DFT-PBEsol gives wz-AlN with a cation-site Sc concentration of 8.33% ((0001) thin film under -3% biaxial strain, one quasirandom Al<sub>44</sub>Sc<sub>4</sub>N<sub>48</sub> supercell) (remark: the same calculation in r2SCAN+rVV10 missed its lab check) an optical dielectric constant normal to the c-axis of 4.72 and an electronic dielectric constant along [0001] of 5.00.
DFT-PBEsol predicts that wz-ZnO with a cation-site Be concentration of 8.33% ((0001) thin film under +2% biaxial strain, one quasirandom Zn<sub>44</sub>Be<sub>4</sub>O<sub>48</sub> supercell) (remark: the same calculation in r2SCAN+rVV10 missed its lab check) has an optical dielectric constant normal to the c-axis of 4.88 and an electronic dielectric constant along [0001] of 4.90.
DFT-HSE06 gives wurtzite AlN with Mg on 12.5% of the cation sites and Hf on 12.5% of the cation sites (stress-free, one quasi-random Al36Mg6Hf6N48 cell) (remark: the same calculation in r2SCAN+rVV10 missed its lab check) an optical dielectric constant normal to the c-axis of 4.49 and an electronic dielectric constant along [0001] of 4.74.
DFT-r2SCAN predicts that Sc-doped wurtzite AlN with Sc on 41.7% of cation sites, confined to alternate (0001) planes (Al<sub>28</sub>Sc<sub>20</sub>N<sub>48</sub> cell at its equilibrium lattice parameters) (remark: the same calculation in r2SCAN+rVV10 missed its lab check) has an optical dielectric constant normal to the c-axis of 5.22 and an electronic dielectric constant along [0001] of 5.24.
DFT (LDA) predicts that wz-AlN with a cation-site Gd concentration of 8.33% ((0001) thin film under +2% biaxial strain, one quasirandom Al<sub>44</sub>Gd<sub>4</sub>N<sub>48</sub> supercell) (remark: the same calculation in r2SCAN+rVV10 missed its lab check) has an optical dielectric constant normal to the c-axis of 4.88 and an electronic dielectric constant along [0001] of 5.04.
r2SCAN+rVV10 predicts that hexagonal wurtzite ZnO having Na on 4.17% of its cation sites and compensating vacancies on 2.08% of its O sites (zero pressure, one Zn<sub>46</sub>Na<sub>2</sub>O<sub>47</sub> SQS) (remark: this method missed its lab check) has an optical dielectric constant normal to the c-axis of 4.36 and an electronic dielectric constant along [0001] of 4.39.
DFT (LDA) predicts that wurtzite AlN with Er on 50% of the cation sites (stress-free, one quasi-random Al24Er24N48 cell) (remark: the same calculation in r2SCAN+rVV10 missed its lab check) has an optical dielectric constant normal to the c-axis of 5.94 and an electronic dielectric constant along [0001] of 6.16.
DFT-HSE06 gives In/Y co-substituted wurtzite AlN with cation-site fractions of 12.5% In and 12.5% Y (zero pressure, one Al<sub>36</sub>In<sub>6</sub>Y<sub>6</sub>N<sub>48</sub> SQS) (remark: the same calculation in r2SCAN+rVV10 missed its lab check) an optical dielectric constant normal to the c-axis of 4.70 and an electronic dielectric constant along [0001] of 4.87.
DFT (LDA) predicts that Zn/Zr co-substituted wurtzite GaN with cation-site fractions of 8.33% Zn and 8.33% Zr ((0001) thin film under -2% biaxial strain, one quasirandom Ga<sub>40</sub>Zn<sub>4</sub>Zr<sub>4</sub>N<sub>48</sub> supercell) (remark: the same calculation in r2SCAN+rVV10 missed its lab check) has an optical dielectric constant normal to the c-axis of 6.01 and an electronic dielectric constant along [0001] of 6.40.
DFT-PBEsol gives wz-GaN with a cation-site Sc concentration of 16.7% ((0001) thin film under +2% biaxial strain, one quasirandom Ga<sub>40</sub>Sc<sub>8</sub>N<sub>48</sub> supercell) (remark: the same calculation in r2SCAN+rVV10 missed its lab check) an optical dielectric constant normal to the c-axis of 6.21 and an electronic dielectric constant along [0001] of 6.33.
DFT-HSE06 predicts that wz-Al<sub>0.83</sub>Sc<sub>0.17</sub>N with a cation-site Ga concentration of 16.7% (zero pressure, one Al<sub>32</sub>Sc<sub>8</sub>Ga<sub>8</sub>N<sub>48</sub> SQS) (remark: the same calculation in r2SCAN+rVV10 missed its lab check) has an optical dielectric constant normal to the c-axis of 4.60 and an electronic dielectric constant along [0001] of 4.78.
DFT-PBEsol gives wz-AlN with a cation-site Sc concentration of 33.3% ((0001) thin film under -3% biaxial strain, one quasirandom Al<sub>32</sub>Sc<sub>16</sub>N<sub>48</sub> supercell) (remark: the same calculation in r2SCAN+rVV10 missed its lab check) an optical dielectric constant normal to the c-axis of 5.38 and an electronic dielectric constant along [0001] of 5.63.
DFT-r2SCAN predicts that Sr/Ti co-substituted wurtzite AlN with cation-site fractions of 25% Sr and 25% Ti (zero pressure, one Al<sub>24</sub>Sr<sub>12</sub>Ti<sub>12</sub>N<sub>48</sub> SQS) (remark: the same calculation in r2SCAN+rVV10 missed its lab check) has an optical dielectric constant normal to the c-axis of 5.68 and an electronic dielectric constant along [0001] of 5.71.
DFT-PBEsol gives wz-AlN with a cation-site Fe concentration of 4.17% (zero pressure, one Al<sub>46</sub>Fe<sub>2</sub>N<sub>48</sub> SQS) (remark: the same calculation in r2SCAN+rVV10 missed its lab check) an optical dielectric constant normal to the c-axis of 4.80 and an electronic dielectric constant along [0001] of 5.07.
DFT (LDA) predicts that wurtzite AlN with Mg on 16.7% of the cation sites and Hf on 16.7% of the cation sites ((0001) film at +3% biaxial strain, one quasi-random Al32Mg8Hf8N48 cell) (remark: the same calculation in r2SCAN+rVV10 missed its lab check) has an optical dielectric constant normal to the c-axis of 5.20 and an electronic dielectric constant along [0001] of 5.58.
r2SCAN+rVV10 gives wz-AlN with a cation-site Lu concentration of 8.33% ((0001) thin film under 0% biaxial strain, one quasirandom Al<sub>44</sub>Lu<sub>4</sub>N<sub>48</sub> supercell) (remark: this method missed its lab check) an optical dielectric constant normal to the c-axis of 4.42 and an electronic dielectric constant along [0001] of 4.61.
r2SCAN+rVV10 gives wz-GaN with a cation-site Sc concentration of 8.33% ((0001) thin film under -3% biaxial strain, one quasirandom Ga<sub>44</sub>Sc<sub>4</sub>N<sub>48</sub> supercell) (remark: this method missed its lab check) an optical dielectric constant normal to the c-axis of 5.33 and an electronic dielectric constant along [0001] of 5.69.
DFT-PBEsol predicts that Zn/Ge co-substituted wurtzite AlN with cation-site fractions of 12.5% Zn and 12.5% Ge (zero pressure, one Al<sub>36</sub>Zn<sub>6</sub>Ge<sub>6</sub>N<sub>48</sub> SQS) (remark: the same calculation in r2SCAN+rVV10 missed its lab check) has an optical dielectric constant normal to the c-axis of 4.97 and an electronic dielectric constant along [0001] of 5.23.
DFT-r2SCAN gives Ca/Hf co-substituted wurtzite Al<sub>0.75</sub>Sc<sub>0.25</sub>N with cation-site fractions of 4.17% Ca and 4.17% Hf (zero pressure, one Al<sub>32</sub>Sc<sub>12</sub>Hf<sub>2</sub>Ca<sub>2</sub>N<sub>48</sub> SQS) (remark: the same calculation in r2SCAN+rVV10 missed its lab check) an optical dielectric constant normal to the c-axis of 4.95 and an electronic dielectric constant along [0001] of 5.17.
DFT-PBEsol gives wz-AlN with a cation-site Y concentration of 8.33% ((0001) thin film under -2% biaxial strain, one quasirandom Al<sub>44</sub>Y<sub>4</sub>N<sub>48</sub> supercell) (remark: the same calculation in r2SCAN+rVV10 missed its lab check) an optical dielectric constant normal to the c-axis of 4.82 and an electronic dielectric constant along [0001] of 5.05.
DFT (LDA) predicts that wurtzite ZnO with Cd on 8.33% of the cation sites (stress-free, one quasi-random Zn44Cd4O48 cell) (remark: the same calculation in r2SCAN+rVV10 missed its lab check) has an optical dielectric constant normal to the c-axis of 5.44 and an electronic dielectric constant along [0001] of 5.45.
r2SCAN+rVV10 predicts that wz-Al<sub>0.75</sub>Sc<sub>0.25</sub>N with a cation-site Ga concentration of 8.33% (zero pressure, one Al<sub>32</sub>Sc<sub>12</sub>Ga<sub>4</sub>N<sub>48</sub> SQS) (remark: this method missed its lab check) has an optical dielectric constant normal to the c-axis of 4.88 and an electronic dielectric constant along [0001] of 5.09.
r2SCAN+rVV10 predicts that wurtzite AlN with Hf on 6.25% of the cation sites and compensating vacancies on 2.08% of the cation sites ((0001) film at +2% biaxial strain, one quasi-random Al44Hf3N48 cell) (remark: this method missed its lab check) has an optical dielectric constant normal to the c-axis of 4.44 and an electronic dielectric constant along [0001] of 4.62.
r2SCAN+rVV10 gives wurtzite GaN with La on 16.7% of the cation sites ((0001) film at +1% biaxial strain, one quasi-random Ga40La8N48 cell) (remark: this method missed its lab check) an optical dielectric constant normal to the c-axis of 6.28 and an electronic dielectric constant along [0001] of 6.29.